Computed values

Formula; Space group; Method; Average volume per atom [A^3/atom]
In3TeS2; C2/m; rVV10; 31.1